| compound | symmetry | system | method | remark | result |
|---|---|---|---|---|---|
| W3MoO12 | Pmm2 | at 12 GPa | HSE06@PBE | - | theoretical band gap 2.0 eV |
| AlScGa4Y2N8 | Amm2, no. 38 | - | DFT (r2SCAN) | - | theoretical band gap 1.9 eV |
| CdHf2C | Cmcm, no. 63 | - | DFT (r2SCAN) | - | density of electronic states g(E) within roughly 0.2 eV on either side of the Fermi level 0.324 states/eV per atom |
| NbSn3N | Pm-3m, no. 221 | - | PBEsol+DMFT | - | maximum long-time d-shell magnetic moment in the paramagnetic phase 0.316 μB; largest instantaneous d-shell magnetic moment 1.804 μB; mass enhancement factor 1.158 |
| TaCa3O6 | C2/m, no. 12 | +4.5% (100) biaxial strain | DFT (r2SCAN) | - | density of electronic states g(E) within roughly 0.2 eV on either side of the Fermi level 0.872 states/eV per atom; strain energy per atom 33.28 meV per atom; ⟨σ∥⟩ (tension positive) 8.670 GPa |
| barium titanium selenide | P4mm, no. 99 | - | DFT-PBEsol | - | ΔEf -1.5 eV atom⁻¹ |
| NiAgPd3Al | P-6m2 | - | LDA+SOC | doubtful | density of electronic states g(E) within roughly 0.2 eV on either side of the Fermi level 0.480 states/eV per atom |
| CrOF2 | C2/c, no. 15 | - | DFT (r2SCAN) | - | volumetric mass density 3.898 g/cc; mean nearest-neighbour distance 1.847 angstrom; lattice parameter a 8.352 angstrom; cell parameter along the b axis 5.025 angstrom; c-axis lattice parameter 5.212 angstrom; ∠(a, c) of the conventional cell 124.3 deg |